* Ba2NiOsO6 [P-3m1]: r2SCAN+U average QTAIM atomic volume of Ba 21.5 Å^3, average QTAIM atomic volume of Ni 8.5 Å^3, average QTAIM atomic volume of Os 9.8 Å^3, average QTAIM atomic volume of O 12.1 Å^3
* tetragonal Pd5AgAs [P4/mmm, #123]: DFT-r2SCAN average QTAIM atomic volume of Pd 16.5 Å^3, average QTAIM atomic volume of Ag 15.6 Å^3, average QTAIM atomic volume of As 13.7 Å^3
* triclinic Li5Cr2N5 [P-1, #2]: DFT-r2SCAN average QTAIM atomic volume of Li 3.1 Å^3, average QTAIM atomic volume of Cr 8.4 Å^3, average QTAIM atomic volume of N 17.0 Å^3
* orthorhombic InSn3Bi [Pnma, #62]: r2SCAN+rVV10 average QTAIM atomic volume of In 26.8 Å^3, average QTAIM atomic volume of Sn 28.0 Å^3, average QTAIM atomic volume of Bi 33.2 Å^3
* CaLa2Pd [Cmcm]: DFT-r2SCAN average QTAIM atomic volume of Ca 18.5 Å^3, average QTAIM atomic volume of La 37.7 Å^3, average QTAIM atomic volume of Pd 36.2 Å^3
* Ag3Pd3IrO8 [C2/m]: DFT-r2SCAN average QTAIM atomic volume of Ag 18.9 Å^3, average QTAIM atomic volume of Pd 15.5 Å^3, average QTAIM atomic volume of Ir 11.2 Å^3, average QTAIM atomic volume of O 11.1 Å^3
* tetragonal LaIr2SnGe [P4/nmm, #129]: DFT-r2SCAN average QTAIM atomic volume of La 21.3 Å^3, average QTAIM atomic volume of Ir 23.6 Å^3, average QTAIM atomic volume of Sn 18.6 Å^3, average QTAIM atomic volume of Ge 15.2 Å^3
* Hf3Te [I-4]: DFT-r2SCAN average QTAIM atomic volume of Hf 19.7 Å^3, average QTAIM atomic volume of Te 28.8 Å^3